At the rSCAN level, magnesium carbide (MgC<sub>2</sub>) [P4<sub>2</sub>/mnm] shows a calculated direct band gap of 3.237 eV.
At the DFT (LDA) level, intermetallic BaAu<sub>3</sub>Cu<sub>2</sub> [P6/mmm] (using the BaPt<sub>3</sub>Cu<sub>2</sub> cell parameters) shows a density of states within about 0.2 eV of the Fermi energy of 0.362 states/eV per atom.
At the DFT-r2SCAN level, Ti2FePt9 [P4/mmm] (remark: not the ground state) shows a K<sub>0</sub> of 254 GPa.
According to DFT-r2SCAN, α-Zn<sub>2</sub>V<sub>2</sub>O<sub>7</sub> (using the Ni<sub>2</sub>V<sub>2</sub>O<sub>7</sub> cell parameters) (remark: doubtful) has an effective mass of electrons of 2.59 m0.
Experimentally, WP (Pnma) has a density of 12.4 g/cm³. According to DFT-r2SCAN, tungsten phosphide (WP) [I4<sub>1</sub>md] has a density ρ of 12.32 g/cm³, a mean NN distance of 2.456 angstrom, a lattice parameter a of 3.220 angstrom, a unit-cell edge length c of 11.17 angstrom and a shortest distance between tungsten and a neighbouring atom of 2.456 angstrom.
According to vdW-DF-cx, Fe<sub>6</sub>C<sub>3</sub>N<sub>2</sub> [R-3m] (using the Al<sub>6</sub>C<sub>3</sub>N<sub>2</sub> cell parameters) has a density of states within about 0.4 eV of the Fermi energy of 1.125 states/eV per atom, a DOS spin polarization near E<sub>F</sub> of -32.79 % and a largest local spin magnetic moment μ<sub>spin</sub> of 2.109 μ_B.
According to DFT-r2SCAN, tin arsenide (Sn<sub>3</sub>As<sub>4</sub>) [P-43m] (at p = 2 GPa) has a lowest zone-center optical phonon frequency (negative if imaginary) of 58.76 1/cm.
According to DFT-r2SCAN, pavonite (AgBi<sub>3</sub>S<sub>5</sub>) (+3% isotropic strain within the (100) plane) has a longest S–neighbour distance in the first coordination sphere of 3.059 angstrom and a strain perpendicular to the (100) plane of -3.109 %.